Q: What does G0W0 and the Wannier-Mott model, for the lowest exciton, which may be dark or indirect give for Ga4SnSe7 in Pc (on the r2SCAN+rVV10 structure) (remark: estimated for the indirect exciton, with the direct one at 3.01 eV, and with the binding by the Wannier–Mott model)?
A: The calculated optical (excitonic) gap is 2.94 eV.
In the lab, it shows a band gap of 2.55 eV (monoclinic, single crystal).

Task: estimate the G0W0@HSE06 result for Cd4As2Br3 in Pa-3 (on the r2SCAN+rVV10 structure).
Answer: calculated minimum vertical gap between the valence and conduction bands 2.32 eV

Task: estimate the r²SCAN result for half-Heusler MnPtSn in F-43m.
Answer: E_f -0.55 eV atom⁻¹

Task: estimate the LDA result for spinel In2CdS4.
Answer: E_f -0.65 eV atom⁻¹